First-principles data

With r²SCAN+rVV10, we obtain for YAlTe$_{2}$ (Pm, monoclinic) (at T = 300 K) a κ$_{lat}$ of 4.0 W m-1 K-1, a monoisotopic lattice thermal conductivity of 4.0 W m-1 K-1, a κ$_{L}$ at 100 nm grain size of 3.0 W m-1 K-1, a phononic thermal diffusivity of 2.6 mm²/s, a heat capacity at constant volume (C$_{v}$) of 1.50 MJ/(m³ K) and a heat-capacity-weighted anharmonic phonon linewidth as a percentage of frequency of 1.8.
Calculations on Li$_{3}$SrMnN$_{3}$ (R$\bar{3}$, rhombohedral) (at T = 300 K) with r²SCAN yield a κ$_{lat}$ of 4.6 W m-1 K-1, a monoisotopic lattice thermal conductivity of 4.7 W m-1 K-1, a κ$_{L}$ at 100 nm grain size of 3.0 W m-1 K-1, a phononic thermal diffusivity of 1.7 mm²/s, a heat capacity at constant volume (C$_{v}$) of 2.66 MJ/(m³ K) and a heat-capacity-weighted anharmonic phonon linewidth as a percentage of frequency of 2.1.